First-principles data

compound & space group & system & functional & remark & surface energy σ [J/m^2] \\
\hline
(110)-oriented wurtzite-derived Mg$_{2}$SbN$_{3}$ surface & Cmc2$_{1}$ & 15.4-Å-thick slab & r2SCAN & - & 1.76 \\
(110)-oriented Ta$_{2}$Ni$_{3}$ surface & P4/nmm & 4.4-Å-thick slab & r2SCAN & - & 2.32 \\
(11$\bar{2}$0)-oriented ordered ZnSe$_{0.6}$Te$_{0.4}$ surface & R3m & 6.2-Å-thick slab & HSE06 & - & 0.31 \\
Ti3TaIn2 & P-3m1 & (10-10) surface, 12.1 Å film & HSE06 & doubtful: it includes the strain energy of another functional's geometry & 2.01 \\
(100)-oriented Hf$_{2}$Ga$_{5}$ surface & P4/mbm & 14.0-Å-thick slab & PBEsol & - & 1.63 \\
InGaBi2 & I-42d & (110) surface, 6.9 Å film & r2SCAN & - & 0.37 \\
MgSi2O5 & Cmcm & (001) surface, 4.8 Å film & SevenNet-l3i5+D3(BJ) (machine-learned potential) & - & 1.10 \\
(110)-oriented Rh$_{8}$Al surface & I4/mmm & 22.7-Å-thick slab & r2SCAN & - & 2.38 \\
NbMo3 & R-3m & (0001) surface, 4.6 Å film & PET-MAD-S 1.6 (machine-learned potential) & - & 3.10 \\
(110)-oriented MgFeIr$_{2}$ surface & Fm$\bar{3}$m & 6.4-Å-thick slab & r2SCAN & doubtful & 2.24 \\
LaTaO4 & I41/a & (001) surface, 8.6 Å film & r2SCAN & - & 0.84 \\
(11$\bar{2}$0)-oriented potassium dichloroiodate surface & P6$_{3}$/mmc & 10.0-Å-thick slab & LDA & - & 0.16 \\
(010)-oriented Mg$_{2}$Ir$_{3}$Zn$_{3}$ surface & Amm2 & 5.9-Å-thick slab & r2SCAN+SOC & doubtful: it includes the strain energy of another functional's geometry & 1.65 \\
(001)-oriented barium sulfate surface & Pnma & 7.1-Å-thick slab & r2SCAN & - & 0.40 \\
(110)-oriented FeCo$_{2}$Pt surface & P4mm & 7.4-Å-thick slab & r2SCAN & doubtful: it includes the strain energy of another functional's geometry & 2.29 \\
(100)-oriented ZrTi$_{2}$Nb$_{6}$ surface & C2/m & 9.6-Å-thick slab & WC & doubtful: it includes the strain energy of another functional's geometry & 2.66 \\
(101)-oriented Ru$_{4}$CuAl$_{5}$ surface & P4/mmm & 11.8-Å-thick slab & LDA & doubtful: it includes the strain energy of another functional's geometry & 3.07 \\
(11$\bar{2}$0)-oriented VZrCN surface & R$\bar{3}$m & 7.7-Å-thick slab & LDA & doubtful: it includes the strain energy of another functional's geometry & 2.85 \\
(001)-oriented MgScNi surface & Cmcm & 3.8-Å-thick slab & HSE06 & doubtful: it includes the strain energy of another functional's geometry & 1.28 \\
(110)-oriented HfPd$_{2}$Ag surface & P4/mmm & 4.8-Å-thick slab & r2SCAN+SOC & - & 1.41 \\
(001)-oriented CaPdIn$_{2}$ surface & Cmcm & 11.6-Å-thick slab & HSE03 & doubtful: it includes the strain energy of another functional's geometry & 1.08 \\
(10$\bar{1}$0)-oriented SrPt$_{2}$Ge surface & P6$_{3}$/mmc & 11.3-Å-thick slab & MS-B86bl & doubtful: it includes the strain energy of another functional's geometry & 1.33 \\
(11$\bar{2}$0)-oriented InAlSbAs surface & P3m1 & 17.3-Å-thick slab & PBEsol & - & 0.52 \\
(100)-oriented Pd$_{2}$TeSe$_{2}$S surface & P2$_{1}$ & 18.3-Å-thick slab & rev-vdW-DF2 & doubtful: it includes the strain energy of another functional's geometry & 0.63 \\
(110)-oriented LuFeNO surface & P4/mmm & 6.9-Å-thick slab & PBEsol & - & 0.94 \\
orthorhombic Ca2AgN & Cmcm & (001) surface, 7.3 Å thick film & HSE06 & doubtful: it includes the strain energy of another functional's geometry & 0.58 \\
(11$\bar{2}$0)-oriented vanadium monosulfide surface & P$\bar{6}$m2 & 9.3-Å-thick slab & LDA & doubtful: it includes the strain energy of another functional's geometry & 1.92 \\
(001)-oriented ScNiGa$_{2}$ surface & Cmcm & 12.8-Å-thick slab & HSE06 & doubtful: it includes the strain energy of another functional's geometry & 1.88 \\
Cu3Si2 & R-3m & (10-11) surface, 6.9 Å film & HISS & doubtful: it includes the strain energy of another functional's geometry & 1.19 \\
LaPdSi & P63/mmc & (11-20) surface, 8.4 Å film & r2SCAN & - & 1.37 \\
(111)-oriented MnIr$_{3}$ surface & Pm$\bar{3}$m & 8.7-Å-thick slab & BEEF-vdW & doubtful: it includes the strain energy of another functional's geometry & 2.31 \\
Co3Si & I4/mmm & (100) surface, 7.1 Å film & PET-OMat-S (machine-learned potential) & - & 2.39 \\